DFT results

Within r²SCAN, fluorite-type GdH$_{2}$ is found to have a reflectance (450 nm) of 23 %, a reflectance (550 nm) of 21 %, a reflectance (633 nm) of 17 % and a reflectance (650 nm) of 19 %. Within r²SCAN, rhombohedral Hf$_{3}$TaFe$_{8}$ (space group No. 160) is found to have a states at the Fermi level of 0.50 per eV per atom. Within r²SCAN, WPt2Ge3 (space group Pmc21) is found to have a plasma frequency of 3.57 eV, a rms Fermi velocity of 6.34 ×10⁵ m/s, a resistivity times mean free path of 25.3 ×10⁻¹⁶ Ω m², a lowest plasma frequency of 2.45 eV, a highest plasma frequency of 4.12 eV and a resistivity times mean free path along best axis of 20.1 ×10⁻¹⁶ Ω m². Within r²SCAN+rVV10 shifted to the HSE06 gap, trigonal Np$_{2}$H$_{2}$IBr$_{3}$ (space group No. 156) is found to have a refractive index at long wavelengths of 2.12, an electronic permittivity of 4.48, a refractive index at 589 nm of 2.19, a birefringence at long wavelengths of 0.068, a birefringence at 589 nm of 0.087 and a Abbe number of 20. Within r²SCAN, monoclinic Y$_{2}$AgAl$_{3}$ (space group No. 8) is found to have a bulk modulus of 81 GPa. Ti2FeRh (space group Fm-3m) was studied in r²SCAN, where its interband ε2 (3 eV) equals 19 and its interband ε2 (5 eV) equals 12. Within r²SCAN shifted to the HSE06 gap, monoclinic Tb$_{2}$Cu(SO$_{4}$)$_{2}$(OH)$_{4}$ (space group No. 14) is found to have a refractive index at 589 nm (at 34° from a) of 1.67, a refractive index at 589 nm (along b) of 1.69 and a refractive index at 589 nm (at 26° from c) of 1.70. Within r²SCAN, Sc2VAl3 (space group R-3m) is found to have a mean Bader charge (Sc) of 1.42 e, a mean Bader charge (V) of -0.20 e and a mean Bader charge (Al) of -0.88 e. Within r²SCAN, hexagonal Nb$_{2}$VAlB$_{8}$ (space group No. 191) is found to have a shear modulus of 189 GPa, a Young's modulus of 455 GPa, a Poisson ratio of 0.21, a density of 5.57 g/cm³, a hydrostatic bulk modulus of 255 GPa and a universal anisotropy index of 0.62. Within r²SCAN+U shifted to the HSE06 gap, AgMn(SO4)2 (space group C2/m) is found to have a calculated onset above band gap of 0.05 eV, an onset of direct absorption at 10 per μm of 1.94 eV, a direct absorption at 589 nm of 27 per μm and an efficiency of an ideal solar cell 0.5 μm thick by direct absorption of 25.1 %. tetragonal CeNI (space group No. 129) was studied in r²SCAN+rVV10, where its shear modulus equals 27.1 GPa, its Young's modulus equals 65.7 GPa, its Poisson ratio equals 0.21, its density equals 6.36 g/cm³, its hydrostatic bulk modulus equals 27.9 GPa and its universal anisotropy index equals 3.8. Within r²SCAN shifted to the HSE06 gap, orthorhombic KCuAlF$_{6}$ (space group No. 62) is found to have a refractive index at long wavelengths of 1.41, an electronic permittivity of 1.99, a refractive index at 589 nm of 1.42, a birefringence at long wavelengths of 0.032, a birefringence at 589 nm of 0.035 and a Abbe number of 89. Within r²SCAN, Ti4AlC2As (space group P-6m2) is found to have a shear modulus of 91.3 GPa, a Young's modulus of 229 GPa, a Poisson ratio of 0.26, a density of 4.85 g/cm³, a hydrostatic bulk modulus of 157 GPa and a universal anisotropy index of 0.46. Within r²SCAN+rVV10 shifted to the HSE06 gap, Rb4LiI5 (space group R-3m) is found to have a refractive index at 589 nm (across c) of 1.79 and a refractive index at 589 nm (along c) of 1.80. Within r²SCAN+rVV10, tetragonal Zn$_{2}$AlTe$_{4}$ (space group No. 111) (remark: metallic, and in good metals electrons carry most of the heat) is found to have a bulk over shear modulus of 5.28, a longitudinal sound speed of 2.97 km/s, a transverse sound speed of 1.16 km/s, a mean sound speed of 1.31 km/s, a Debye temperature of 126 K and a minimum lattice thermal conductivity of 0.31 W/(m K). SrBiFeTiO6 (space group R3) was studied in r²SCAN+U, where its electron density of states mass equals 11 m_e, its effective density of conduction states at 300 K equals 9.4e+20 per cm³, its distance to the next conduction band of its spin equals 0.00 eV, its hole mass equals 3.9 m_e, its hole density of states mass equals 8.5 m_e and its effective density of valence states at 300 K equals 6.2e+20 per cm³.